When LiAg₃ in #139 is calculated with r²SCAN, the formation energy per atom is -0.1 eV atom⁻¹.